With r2SCAN+rVV10 with HSE06 band edges, we obtain for Fm-3m CoSi2(111) on C2/m In2Ge2O7(010) (remark: this method failed a lab check: a barrier's change between two metals on one substrate) an electron barrier of -0.03 eV and a hole barrier of 3.91 eV.